| Crystal | Symmetry | Theory | Result |
|---|---|---|---|
| Co$_{2}$CuGe | #139 | r²SCAN | minimum Co–Cu interatomic distance 2.46 Å; minimum Co–Ge interatomic distance 2.46 Å |
| cubic PbZrO$_{3}$ | - | r²SCAN | energy separation between the two highest valence bands 0.00 eV |
| AuAsSe | #29 | HSE | theoretical band-gap energy 0.72 eV |
| Sc$_{3}$NiSi$_{3}$ | #62 | r²SCAN | DOS at the Fermi level 0.51 per eV per atom |
| Ca$_{2}$Cu$_{7}$Ga | #115 | r²SCAN | shortest Cu–Cu distance 2.38 Å; minimum Cu–Ga interatomic distance 2.45 Å; minimum Ca–Cu interatomic distance 3.04 Å |
| Cr$_{2}$TiTe$_{4}$ | #8 | r²SCAN | magnetic moment on the titanium atom 0.92 μ_B |
| Sm$_{2}$Cr$_{2}$C$_{3}$ | #12 | r²SCAN | K$_{0}$ 145 GPa |
| LaAuSbS | R-3m | r2SCAN+rVV10 | ε$_{2}$^inter(3 eV) 13; ε$_{2}$^inter(5 eV) 7.4 |
| Lu6Si4O17 | P2/c | r2SCAN shifted to the HSE06 gap | direct-transition absorption onset at α = 1 × 10⁴ cm⁻¹ 6.57 eV; theoretical onset energy in excess of the band gap E$_{g}$ 0.32 eV; direct-transition absorption onset at α = 10 × 10⁴ cm⁻¹ 7.69 eV; direct-transition absorption coefficient α(589 nm) 0.00 per μm; theoretical maximum power conversion efficiency of a 0.5 μm thick solar cell from direct absorption 0.0 % |
| EuNi$_{2}$Si$_{2}$N | #139 | r²SCAN | Si 3p orbital occupancy per atom 2.5; mean energy of the filled silicon 3p states measured from the Fermi level -4.35 eV; N 2p orbital occupancy per atom 4.3; mean energy of the filled nitrogen 2p states measured from the Fermi level -5.37 eV |
| Sc$_{4}$Ag$_{3}$Au | #123 | r²SCAN | resistivity × MFP, worst axis 11.8 ×10⁻¹⁶ Ω m² |
| Dy$_{2}$SnS$_{5}$ | #55 | r²SCAN | hole effective mass along the a axis 0.59 m_e; m*$_{h}$,b 1.6 m_e; m$_{h}$* along c 1.8 m_e |
| TiV$_{3}$Ru$_{4}$ | #47 | r²SCAN | reflectivity for light of wavelength 450 nm 64 %; reflectivity for light of wavelength 550 nm 59 %; reflectivity for light of wavelength 633 nm 58 %; reflectivity for light of wavelength 650 nm 58 % |
| Co$_{2}$NiInN | #123 | r²SCAN | average interband ε₂ between 800 and 2500 nm 22 |
| LiZn$_{2}$V$_{3}$O$_{8}$ | #15 | HSE | theoretical minimum direct band gap 2.15 eV |
| EuAmZrTiO6 | F-43m | r2SCAN+U | magnitude of the O quadrupole coupling constant 0.652 MHz; frequency of the uppermost O NQR line 0.187 MHz |